r2SCAN gives Y3RuPt2 (P4/mmm) a field gradient Vzz (Ru) of 4.34 ×10²¹ V/m², a field gradient's asymmetry (Ru) of 0.00, a quadrupole coupling size (Ru) of 48.3 MHz and a highest NQR line (Ru) of 14.5 MHz.
r2SCAN predicts that Mg6Ga8Al (R-3) has a field gradient Vzz (Mg) of 0.70 ×10²¹ V/m², a field gradient's asymmetry (Mg) of 0.46, a quadrupole coupling size (Mg) of 3.37 MHz, a highest NQR line (Mg) of 0.973 MHz, a field gradient Vzz (Al) of 1.42 ×10²¹ V/m² and a field gradient's asymmetry (Al) of 0.00.